At the r2SCAN+rVV10 level, trigonal KHgSbBr₆ (P312) shows an average QTAIM atomic volume of K of 22.1 Å^3, an average QTAIM atomic volume of Hg of 21.1 Å^3, an average QTAIM atomic volume of Sb of 20.6 Å^3 and an average QTAIM atomic volume of Br of 40.4 Å^3. At the DFT-r2SCAN level, orthorhombic Sc₅TiRh₆ (Cmmm) shows an incompressibility of 156 GPa. At the DFT-r2SCAN level, Gd4NS3Cl3 (P63mc) shows a magnitude of e²qQ/h at the S site of 3.06 MHz, a highest zero-field quadrupole resonance frequency of the S nuclei of 1.76 MHz, an electric field gradient V_zz at Cl of -2.86 ×10²¹ V/m², a quadrupole asymmetry parameter for chlorine of 0.02, a magnitude of e²qQ/h at the Cl site of 5.65 MHz and a highest zero-field quadrupole resonance frequency of the Cl nuclei of 2.82 MHz. According to DFT-r2SCAN, Ba5AuZn4 (P4/mmm) has a free-carrier plasma frequency of 4.15 eV, a √⟨v_F²⟩ of 5.06 ×10⁵ m/s, an interconnect figure of merit ρλ of 15.5 ×10⁻¹⁶ Ω m², a lowest plasma frequency ω_p of 3.88 eV, a max. plasma freq. of 4.28 eV and a ρλ product along the best axis of 13.7 ×10⁻¹⁶ Ω m². According to DFT-r2SCAN, tetragonal ordered Mg₀.₅Zn₀.₅Ga₃ (P4/mmm) has a reflectivity at 450 nm of 78 %, a reflectivity at 550 nm of 78 %, a reflectivity at 633 nm of 74 % and a reflectivity at 650 nm of 74 %. According to DFT-r2SCAN, orthorhombic FrAuGa (Cmce) has an electronic density of states at the Fermi level N(E_F) of 0.033 per eV per atom. At the DFT-r2SCAN level, the 99Ru Mössbauer spectrum of tetragonal ZrTi₂Ru (P4/mmm) shows an isomer shift (IS) at the Ru site relative to Ru metal of 0.04 mm/s, a quadrupole coupling eQV_zz at the Ru site of -0.02 mm/s, an electric field gradient V_zz at Ru of -0.197 ×10²¹ V/m² and a quadrupole asymmetry parameter for ruthenium of 0.00. According to DFT-r2SCAN, rhombohedral KCuRu₂O₈ (R3̄) has a saturation magnetization of 0.14 T and a spin polarisation at the Fermi level of 100 %. According to r2SCAN+rVV10, triclinic C₂₈H₃₄N₄O₂ (P1̄) has a dE_g/dP of -73.3 meV/GPa, a calculated band gap volume deformation potential of 1.01 eV, a calculated volume deformation potential of the minimum direct band gap of 0.63 eV and a bulk modulus (K) of 13.8 GPa. According to DFT-HSE06, triclinic LiAlMo₂O₈ (P1̄) has a calculated direct gap E_g^dir of 5.23 eV and a calculated band gap with SOC of 5.15 eV. According to r2SCAN shifted to the HSE06 gap, monoclinic RuOsTe₄ (P2/m) has a calculated offset of the absorption onset above the band gap of 0.70 eV, a lowest photon energy with direct absorption coefficient α_dir ≥ 10 μm⁻¹ of 1.86 eV, a linear absorption coefficient (direct transitions, 589 nm) of 19 per μm and an ideal solar cell efficiency for a 0.5 μm thick absorber with direct absorption only of 15.3 %. At the DFT-r2SCAN level, tetragonal Ta₅W₄Fe (P4/mmm) shows a d ln M/d ln V of 3.19 and a bulk modulus (K) of 245 GPa. According to DFT-r2SCAN, orthorhombic Sc₆RuPt₅ (Cmmm) has a hyperbolic bandwidth of 0.00 eV and an avg. Im ε_inter for λ from 800 to 2500 nm of 19. According to r2SCAN+rVV10, monoclinic Ba₄PbAt₄ (C2/m) has an average volume per atom of 50.5 Å3/atom. According to r2SCAN+rVV10, rhombohedral RbTl₂HoBr₆ (R3) has an electron mass m* in the basal (ab) plane of 1.6 m0 and an effective mass of electrons along the crystallographic c axis of 0.91 m0. According to DFT-r2SCAN, La3Pd7P4 (C2/m) has an ε′(633 nm) of 7.0 and an imaginary dielectric function ε_2(633 nm) of 18. At the r2SCAN+rVV10 shifted to the HSE06 gap level, triclinic C₂₄H₂₆Cl₂CoN₄O₁₆ (P1̄) shows a refractive index n for 589 nm light polarised at 43° to the c axis of 1.71, a n (λ = 589 nm, E at 35° to a) of 1.87 and a refractive index at 589 nm in a direction 33° from the b axis of 1.99. At the DFT-r2SCAN level, orthorhombic BaPtZn₄ (Pmma) shows a free-carrier plasma frequency of 4.28 eV, a √⟨v_F²⟩ of 5.53 ×10⁵ m/s, an interconnect figure of merit ρλ of 16.7 ×10⁻¹⁶ Ω m², a lowest plasma frequency ω_p of 2.65 eV, a max. plasma freq. of 5.30 eV and a ρλ product along the best axis of 11.5 ×10⁻¹⁶ Ω m². At the r2SCAN+rVV10 level, Tl2AgPSe4 (I-4) shows a n(Tl 6s) per atom summed over filled states of 1.9, a thallium 6s band centre (filled states only, valence band top at zero) of -4.79 eV, a n(Tl 6p) per atom summed over filled states of 1.0, a n(Ag 4d) per atom summed over filled states of 9.8, a silver 4d band centre (filled states only, valence band top at zero) of -3.84 eV and a n(P 3p) per atom summed over filled states of 3.0. At the DFT-r2SCAN level, anorthite (CaAl₂Si₂O₈) (P1̄) shows an incompressibility of 90 GPa. In experiments on it, the bulk modulus is 84.2 GPa (anorthite, 298 K, adiabatic, Voigt-Reuss-Hill average). According to DFT-r2SCAN, Hf2VAuN (P4/mmm) has a ⟨q_Bader⟩(Hf) of 1.69 e, a ⟨q_Bader⟩(V) of 0.94 e, a ⟨q_Bader⟩(Au) of -2.30 e and a ⟨q_Bader⟩(N) of -2.03 e. According to DFT-r2SCAN, orthorhombic Li₂CdP₄O₁₂ (Pnma) has a formation energy per atom of -2.32 eV per atom. According to DFT-r2SCAN, Li3CuHf2Se6 (C2/m) has a nearest-neighbour Hf–Se distance of 2.67 angstrom, a nearest-neighbour Cu–Se distance of 2.71 angstrom and a nearest-neighbour Li–Se distance of 2.72 angstrom. At the DFT-HSE06 level, rhombohedral LiNpSe₂ (R3̄m) shows a calculated bandgap energy of 1.08 eV. According to DFT-r2SCAN, the 119Sn Mössbauer spectrum of tetragonal YIn₂Sn (I4̄m2) has a tin isomer shift referenced to SnO₂ or CaSnO₃ of 2.13 mm/s, a Sn quadrupole splitting of 0.65 mm/s, an electric field gradient V_zz at Sn of -7.86 ×10²¹ V/m² and a quadrupole asymmetry parameter for tin of 0.00. According to r2SCAN+U shifted to the HSE06 gap, monoclinic Ca₃Fe₂Si₄O₁₄ (C2/c) has a lowest photon energy with direct absorption coefficient α_dir ≥ 1 μm⁻¹ of 3.34 eV, a calculated offset of the absorption onset above the band gap of 0.04 eV, a lowest photon energy with direct absorption coefficient α_dir ≥ 10 μm⁻¹ of 3.51 eV, a linear absorption coefficient (direct transitions, 589 nm) of 0.00 per μm and an ideal solar cell efficiency for a 0.5 μm thick absorber with direct absorption only of 1.9 %. According to r2SCAN+rVV10, monoclinic Hf₄AsTe₅ (C2/m) has a nearest-neighbour Hf–As distance of 2.61 angstrom and a nearest-neighbour Hf–Te distance of 2.85 angstrom. At the DFT-r2SCAN level, tetragonal ScAl₂Si (I4/mmm) shows an imaginary dielectric function ε_2 (interband only) at 3 eV of 23 and an imaginary dielectric function ε_2 (interband only) at 5 eV of 9.3. At the DFT-r2SCAN level, orthorhombic MgAg₃Sn (Cmcm) shows a hyperbolic bandwidth of 0.00 eV and an avg. Im ε_inter for λ from 800 to 2500 nm of 39. At the DFT-r2SCAN level, NbCuZnIn (Pmmm) shows a reflectivity at 450 nm of 43 %, a reflectivity at 550 nm of 41 %, a reflectivity at 633 nm of 40 % and a reflectivity at 650 nm of 40 %. At the DFT-r2SCAN level, CdZnGe2P4 (I-4) shows a Pugh's ratio B/G of 1.71, a v_l of 5.65 km/s, a S-wave velocity V_S of 3.24 km/s, a mean sound velocity v_m of 3.60 km/s, a Debye temperature (Θ_D) of 387 K and an amorphous limit of the lattice thermal conductivity of 0.88 W/m-K. According to DFT-r2SCAN, YMgNi (C2/m) has a hyperbolic bandwidth of 0.00 eV and an avg. Im ε_inter for λ from 800 to 2500 nm of 38.